Calculated properties

r²SCAN+U run on K5PuO6 (C2/m) finished: mean K Bader volume = 19.9 Å3, mean Pu Bader volume = 13.3 Å3, mean O Bader volume = 16.8 Å3
DFT-r2SCAN run on VRh6Ga (P4/mmm) finished: mean V Bader volume = 8.9 Å3, mean Rh Bader volume = 14.8 Å3, mean Ga Bader volume = 11.0 Å3
DFT-r2SCAN run on Zr2Pd2Bi (P4/mbm) finished: mean Zr Bader volume = 15.0 Å3, mean Pd Bader volume = 21.9 Å3, mean Bi Bader volume = 27.3 Å3
DFT-r2SCAN run on Au3O4 (P21/c) finished: mean Au Bader volume = 17.6 Å3, mean O Bader volume = 11.3 Å3
DFT-r2SCAN run on Sr2Zn3Ga5 (Ibam) finished: mean Sr Bader volume = 19.0 Å3, mean Zn Bader volume = 19.0 Å3, mean Ga Bader volume = 21.5 Å3
DFT-r2SCAN run on ScPd2Ga2 (Pmmn) finished: mean Sc Bader volume = 11.7 Å3, mean Pd Bader volume = 20.3 Å3, mean Ga Bader volume = 15.5 Å3
r²SCAN+U run on Ba7Cr(BO3)6 (P-1) finished: mean Ba Bader volume = 24.0 Å3, mean Cr Bader volume = 7.1 Å3, mean B Bader volume = 1.7 Å3, mean O Bader volume = 15.6 Å3
DFT-r2SCAN run on NaBi(CO3)2 (Pmc21) finished: mean Na Bader volume = 8.0 Å3, mean Bi Bader volume = 16.9 Å3, mean C Bader volume = 3.3 Å3, mean O Bader volume = 14.4 Å3
DFT-r2SCAN run on Sr2Pt3AuIn4 (P-4m2) finished: mean Sr Bader volume = 19.9 Å3, mean Pt Bader volume = 29.8 Å3, mean Au Bader volume = 26.7 Å3, mean In Bader volume = 20.8 Å3
r²SCAN+U run on ZnCoMnF6 (P-31c) finished: mean Zn Bader volume = 8.5 Å3, mean Co Bader volume = 9.1 Å3, mean Mn Bader volume = 10.2 Å3, mean F Bader volume = 13.4 Å3
r²SCAN+rVV10 run on Cs2Y2US6 (C2/m) finished: mean Cs Bader volume = 37.4 Å3, mean Y Bader volume = 14.6 Å3, mean U Bader volume = 19.7 Å3, mean S Bader volume = 33.6 Å3
DFT-r2SCAN run on KCeBe2H8 (R-3m) finished: mean K Bader volume = 20.6 Å3, mean Ce Bader volume = 19.4 Å3, mean Be Bader volume = 2.1 Å3, mean H Bader volume = 11.1 Å3
r²SCAN+U run on CsLiNpCl6 (P-31c) finished: mean Cs Bader volume = 39.4 Å3, mean Li Bader volume = 3.8 Å3, mean Np Bader volume = 18.4 Å3, mean Cl Bader volume = 34.8 Å3
DFT-r2SCAN run on LaScZn2Al2 (P-3m1) finished: mean La Bader volume = 25.3 Å3, mean Sc Bader volume = 12.0 Å3, mean Zn Bader volume = 24.8 Å3, mean Al Bader volume = 19.0 Å3
r²SCAN+rVV10 run on Pt2TeS6 (P-31m) finished: mean Pt Bader volume = 15.9 Å3, mean Te Bader volume = 18.9 Å3, mean S Bader volume = 23.3 Å3
DFT-r2SCAN run on monazite-type LaAsO4 (P21/c) finished: mean La Bader volume = 17.9 Å3, mean As Bader volume = 7.6 Å3, mean O Bader volume = 14.5 Å3
DFT-r2SCAN run on GdOsIrSi2 (I-4m2) finished: mean Gd Bader volume = 16.2 Å3, mean Os Bader volume = 21.5 Å3, mean Ir Bader volume = 21.8 Å3, mean Si Bader volume = 12.1 Å3
DFT-r2SCAN run on Sc3Pd2Al3 (P-62m) finished: mean Sc Bader volume = 11.2 Å3, mean Pd Bader volume = 25.2 Å3, mean Al Bader volume = 21.3 Å3
r²SCAN+rVV10 run on Tl4TeSe (P21/m) finished: mean Tl Bader volume = 29.5 Å3, mean Te Bader volume = 38.5 Å3, mean Se Bader volume = 31.4 Å3
r²SCAN+rVV10 run on Cs2PaI6 (Fm-3m) finished: mean Cs Bader volume = 42.5 Å3, mean Pa Bader volume = 22.0 Å3, mean I Bader volume = 51.9 Å3
r²SCAN+rVV10 run on LaAgSe2 (Pm) finished: mean Ag Bader volume = 21.9 Å3, mean La Bader volume = 21.9 Å3, mean Se Bader volume = 29.3 Å3
DFT-r2SCAN run on CuSbTe (P213) finished: mean Cu Bader volume = 14.4 Å3, mean Sb Bader volume = 26.2 Å3, mean Te Bader volume = 29.6 Å3
DFT-r2SCAN run on CaYPt2 (Amm2) finished: mean Ca Bader volume = 13.0 Å3, mean Y Bader volume = 15.7 Å3, mean Pt Bader volume = 30.4 Å3
r²SCAN+rVV10 run on SnSbP (Cm) finished: mean Sn Bader volume = 26.5 Å3, mean Sb Bader volume = 30.4 Å3, mean P Bader volume = 23.6 Å3
DFT-r2SCAN run on Mg2Co3P (P63/mmc) finished: mean Mg Bader volume = 5.4 Å3, mean Co Bader volume = 16.0 Å3, mean P Bader volume = 18.9 Å3
r²SCAN+U run on RbPuGe2Cl8 (P-1) finished: mean Rb Bader volume = 28.8 Å3, mean Pu Bader volume = 20.9 Å3, mean Ge Bader volume = 21.3 Å3, mean Cl Bader volume = 33.9 Å3
DFT-r2SCAN run on V6MoMn5 (Immm) finished: mean V Bader volume = 11.4 Å3, mean Mo Bader volume = 18.3 Å3, mean Mn Bader volume = 14.8 Å3
r²SCAN+rVV10 run on Na3NpGe2Te6 (C2/m) finished: mean Na Bader volume = 10.1 Å3, mean Np Bader volume = 22.1 Å3, mean Ge Bader volume = 19.5 Å3, mean Te Bader volume = 44.0 Å3
DFT-r2SCAN run on TiNi3Zn2 (P4/mmm) finished: mean Ti Bader volume = 10.0 Å3, mean Ni Bader volume = 13.3 Å3, mean Zn Bader volume = 11.3 Å3
DFT-r2SCAN run on La2SnSi2 (Cmmm) finished: mean La Bader volume = 23.8 Å3, mean Sn Bader volume = 34.6 Å3, mean Si Bader volume = 22.7 Å3
DFT-r2SCAN run on Y2PdGa (Amm2) finished: mean Y Bader volume = 17.1 Å3, mean Pd Bader volume = 30.0 Å3, mean Ga Bader volume = 28.0 Å3
DFT-r2SCAN run on ordered In0.25Ga1.75O3 (P-1) finished: mean In Bader volume = 11.2 Å3, mean Ga Bader volume = 7.9 Å3, mean O Bader volume = 12.6 Å3